Calculated properties

crystal; space group; system; functional; result
Al₂Fe₆C; P4/mmm; point defect Mn_Fe (14-fold site), 1 in 24; DFT (PBEsol); "cell parameter a 3.757 angstrom; lattice constant c 6.871 angstrom; mean dopant-site bond length (CN = 2) 1.886 angstrom; relative variation of the volume per atom 0.262 %"
SnSiO₄; P2; -; DFT (PBEsol); E_f -2.08 eV per atom